Calculated properties

When a neutral vacant nitrogen site in Hf4CaN6 (Cmcm) is calculated with r²SCAN, the vacancy-induced change in total magnetic moment is 0.00 Bohr magnetons.
When a neutral vacant vanadium site in V2MnO5 (Cmcm) is calculated with r2SCAN+U, the vacancy-induced change in total magnetic moment is 5 Bohr magnetons.
When a neutral O vacancy in Li4Mn3Ti5O16 (Pm) is calculated with r2SCAN+U, the vacancy-induced change in total magnetic moment is -2 Bohr magnetons.
We ran r2SCAN+rVV10 on a neutral vacant selenium site in VCrSe3 (R-3) and found that its vacancy-induced change in total magnetic moment is 0.92 Bohr magnetons.
We ran GGA-PBEsol on a neutral N vacancy in V2GeN (P63/mmc) and found that its vacancy-induced change in total magnetic moment is 0.00 Bohr magnetons.
We ran HSE on a neutral vacant oxygen site in Y2CaGe4O12 (P4/nbm) and found that its vacancy-induced change in total magnetic moment is 0.00 Bohr magnetons.
When a neutral Hg vacancy in HgBeSe2 (P-4m2) is calculated with r2SCAN+rVV10, the vacancy-induced change in total magnetic moment is 0.86 Bohr magnetons.
We ran r²SCAN on a neutral vacant oxygen site in ScGdO2 (R-3m) and found that its vacancy-induced change in total magnetic moment is 2 Bohr magnetons.
When a neutral vacant oxygen site in silver sesquioxide (Ag2O3) (Fdd2) is calculated with r²SCAN, the vacancy-induced change in total magnetic moment is 0.00 Bohr magnetons.
We ran r2SCAN+U on a neutral vacant oxygen site in CoBaTeO6 (P312) and found that its vacancy-induced change in total magnetic moment is 2 Bohr magnetons.
When a neutral vacant nitrogen site in HfSc4N5 (Immm) is calculated with r²SCAN, the vacancy-induced change in total magnetic moment is 0.00 Bohr magnetons.
We ran r²SCAN on a neutral vacant aluminum site in Al3Nb12C8 (P63/mcm) and found that its vacancy-induced change in total magnetic moment is 0.00 Bohr magnetons.
We ran r2SCAN+rVV10 on a neutral vacant scandium site in Sc3SbTe2 (R-3m) and found that its vacancy-induced change in total magnetic moment is 0.00 Bohr magnetons.
We ran r²SCAN on a neutral N vacancy in Ba2N (R-3m) and found that its vacancy-induced change in total magnetic moment is 0.00 Bohr magnetons.
We ran PBE0 on a neutral O vacancy in Li3AsO4 (Pmn21) and found that its vacancy-induced change in total magnetic moment is 0.00 Bohr magnetons.
When a neutral vacant lead site in ZrPbTl2Se4 (C2/c) is calculated with r2SCAN+rVV10, the vacancy-induced change in total magnetic moment is 0.00 Bohr magnetons.